DFT results

According to r2SCAN, Ba2SrAu2Al2O5 (space group I212121, orthorhombic) has a bulk modulus B of 79 GPa. According to r2SCAN, CaCu3Co4O12 (space group Im-3, cubic) has a volume of 8.8 Å^3/atom. At the HSE06 level, Mn2AsF (space group I212121, orthorhombic) shows a theoretical Eg (direct) of 0.55 eV. According to r2SCAN, the (01-18) face of Ca5Sm2Rh (space group R-3m, rhombohedral) has a surface energy γ of 0.61 J m⁻². According to r2SCAN, LiYMgWN4 (space group Pc, monoclinic) has a bulk modulus B of 73 GPa. According to PBEsol, Mg5Sn3(CN2)2N6 (space group R-3m, rhombohedral) has a ΔHf of -0.49 eV atom⁻¹. According to r2SCAN+rVV10, Bi2Nb3Te5 (space group R3m, rhombohedral) has a magnetic moment per atom of 0.00 μB per atom. At the r2SCAN level, Ni3CuAl5 (space group R3m, rhombohedral) (spin-orbit: if heavy) shows an electrical resistivity of a square nanowire 8 nm wide at room temperature (r2SCAN, with any SOC correction) of 18.1 μΩ·cm. At the r2SCAN level, Pr3Os4Al12 (space group P63/mmc, hexagonal) (remark: 4f moments left out) shows a magnetic moment per atom of 0.04 μB per atom. At the r2SCAN level, RuAl3 (space group P42/mnm, tetragonal) shows a density ρ of 4.38 g cm⁻³, an E_hull (compound itself excluded from the hull) of 79 meV/atom and a cohesive energy of the solid of 4.79 eV atom⁻¹. At the r2SCAN level, the (010) face of Sc6Ti2O13 (space group Amm2, orthorhombic) shows a surface energy γ of 0.97 J m⁻². At the r2SCAN+rVV10 level, BiMgSeI3 (space group P3m1, trigonal) shows a ΔHf of -0.85 eV atom⁻¹. At the r2SCAN level, the (110) surface of Co4Zn9 (space group I-43m) shows an E_vac − EF of 4.46 eV. According to derived from perturbation theory for the dielectric response (r2SCAN), CaCu2SnGeTe4 (space group R3m, rhombohedral) has a largest principal refractive index of 4.80 and a mean Born effective charge Z* of tin of 5.05 e. According to r2SCAN, Sc4InSe6 (space group Cmcm, orthorhombic) has a G-modulus of 31 GPa and an E of 77 GPa. According to Boltzmann equation in r2SCAN, BaMg5As4 (space group P-3m1, trigonal) has a coherence fraction κC/(κP + κC) at room temperature from r2SCAN BTE calculations of 13.73 %, a κph anisotropy (most conductive over least conductive direction) at room temperature in r2SCAN of 1.1, a minimum over directions of the r2SCAN lattice thermal conductivity (LTC) at room temperature of 1.36 W/mK, a mean fractional phonon linewidth ⟨Γ/ω⟩ at room temperature from r²SCAN of 3.9 % and an average κL at room temperature (BTE, r2SCAN) of 1.42 W/mK.